First-principles data

When La2O2I (No. 129) (compare: mixture) is calculated with GGA-PBE, the PBE-optimized volume is 28.66 A^3/atom and the energy of formation calculated with the PBE functional is -2.802 eV atom⁻¹. When LuCuSe2 (No. 14) (compare: mixture) is calculated with GGA-PBE, the PBE-optimized volume is 20.69 A^3/atom and the energy of formation calculated with the PBE functional is -1.118 eV atom⁻¹.